First-principles data

Crystal; Space group; Case; Theory; Result
ZnSiN₂; I4̄2d, No. 122; +1% biaxial strain in the (110) plane; r²SCAN0; theoretical Eg^dir 5.853 eV
Sr₆Cu₂AuBi₃; Immm, No. 71; -; r2SCAN; ΔEf -0.7 eV/atom